| Compound | Symmetry | System | Theory | Result |
|---|---|---|---|---|
| rhombohedral LAO | R$\bar{3}$c, No. 167 | complex of an O-site vacancy and H at an interstitial site | HSE06 hybrid DFT | M$_{tot}$ (q = +3) 0 Bohr magnetons |
| alpha-quartz silica | P3$_2$21, No. 154 | complex of Si-site Al and Si-site Al | HSE06 hybrid DFT | M$_{tot}$ (q = 0) 0 Bohr magnetons |